First-principles data

## α-cristobalite SiO2(101) with 4.9 single silanols per nm², band of the Hf-Cl stretch of Cl bonded to Hf (the lower in wavenumber of 2 such; one mode per cell) at the reacting site after the step Si-O-H* + HfCl4 → Si-O-HfCl3* + HCl (earlier: SiCl4 binds at O-H and loses Cl as HCl, then H2O replaces the grafted group's Cl with OH, releasing HCl (three times)), 1.6 nm² cell
PBEsol results
remark: not checked against measurements; the product may have lower forms; less sure, as it couples to atoms that were held
infrared intensity per cell for polarization perpendicular to the surface: 0.0 km/mol

## amorphous InGaZnO4 surface with 6.9 OH groups per nm², band of the Ga-O stretch of OH bonded to Ga (the higher in wavenumber of 2 such; one mode per cell) at the reacting site before the step O-H* + O-ZnEt* → (O)2Zn* + C2H6 (earlier: ZnEt2 binds at O-H and loses Et as C2H6), 1.2 nm² per periodic cell
rev-vdW-DF2 results
remark: not checked against measurements; one small patch, and a learned potential made the glass
infrared intensity per cell for polarization perpendicular to the surface: 14 km/mol

## β-Si3N4(0001) surface terminated with 6.0 NH2 and 6.0 NH per nm², band of the Mo-C stretch of C bonded to Mo and O (mixed with the torsion of NH2 bonded to Si; the lower in wavenumber of 2 such; one mode per cell) at the reacting site after the step Mo(CO)6 → Mo(CO)5* + CO, 1.5 nm² per periodic cell
PBEsol results
remark: not checked against measurements; the product may have lower forms; less sure, as it couples to atoms that were held
infrared intensity per cell for polarization perpendicular to the surface: 1.1 km/mol

## otherwise H-terminated Si(110), band of the symmetric C-H stretch of CH3 bonded to Si (one mode per cell) at the reacting site after the step SiH3CH3(g) → SiH2CH3* + H* (at two bonded surface atoms (bare Ge and bare Ge)), 1.3 nm² per periodic cell
r²SCAN+rVV10 results
remark: not checked against measurements; the product may have lower forms
infrared intensity per cell for polarization perpendicular to the surface: 1.8 km/mol